With PET-OMAD-S (machine-learned potential), we obtain for InAgRb2F6 (space group #225) a volume of 17.6 Å^3/atom.
With Stillinger-Weber (force field), we obtain for Zn4SSeTe2 (space group #121) a volume of 24.9 Å^3/atom.